Q: What does r2SCAN give for the (010) face of Ca2PO3N (Pnma) (terminated by O over Ca2PON)?
A: The Δz of surface O (positive away from the slab center) is -0.10 Å.

Q: What does r2SCAN+U give for the (001) face of NiP2O6 (nickel(II) metaphosphate) (C2/c) (terminated by a half-occupied layer of O over a half-occupied layer of Ni, P, O, a half-occupied layer of O and O)?
A: The Δz of surface O (positive away from the slab center) is -0.02 Å.